Calculated properties

At the DFT-r2SCAN level, a (211)-oriented Hf₃Al₃N surface (Fd3̄m, #227) shows a surface energy of 1.89 J/m2.
According to r2SCAN+rVV10, CuGe7As8Te20 (P1) has a density ρ of 6.34 g/cc, an energy relative to competing phases of 37 meV atom⁻¹, a cohesive energy of the solid of 2.98 eV per atom and a Fermi-level density of states of 0.29 per eV per atom.
According to r2SCAN+U, a neutral manganese vacancy in Mn₂GaSbO₆ (R3, #146) has a net magnetic moment of the vacancy supercell relative to the pristine supercell of 3 μ_B.
According to DFT-r2SCAN, La4ScN4 (I4/m) has a proportion of the equilibrium crystal habit covered by {001} faces of 9.4 %.
At the the study of a defect (r2SCAN+rVV10, against HSE06's band edges) level, fluorine at an interstitial site in MgHgSeS (R3m, #160) shows a ΔE_f of the defect at midgap under optimal growth conditions for its formation of 0.46 eV and a formation energy of the interstitial with the Fermi level at midgap, referenced to the pure element of -3.66 eV.
At the r2SCAN+rVV10 level, Li₂Mg₃Si₂ (R3m, #160) shows a V/N of 18.1 Å³/atom.
At the DFT-r2SCAN level, AgIrS₂ (R3̄m, #166) shows a magnetic moment per atom of 0.00 μB/atom.
According to GW (G₀W₀@HSE06), GaGe₂Sb (I4̄2d, #122) (start: HSE06) has a calculated energy gap of 0.43 eV.
According to DFT-r2SCAN, a (101)-oriented SmPdGa surface (Pnma, #62) has a r2SCAN E_ads(H₂S, molecular) of -0.77 eV.
At the DFT-r2SCAN level, a (101̄)-oriented CaLaMgTaO₆ surface (Pc, #7) shows a surface energy of 1.44 J/m2.
According to DFT-r2SCAN, Ta₅VC₆ (C2/m, #12) has a density ρ of 13.09 g/cc, an energy relative to competing phases of 19 meV atom⁻¹, a cohesive energy of the solid of 8.17 eV per atom and a Fermi-level density of states of 0.30 per eV per atom.
At the DFT-r2SCAN level, Y₂Mo₂O₇ (Fd3̄m, #227) shows a largest atomic magnetic moment of 1.14 μ_B, a net magnetization of 0.34 T, a magnitude of the spin polarization at the Fermi level of 100 % and a FM stabilisation energy against the most favourable competing order of 30 meV per magnetic atom.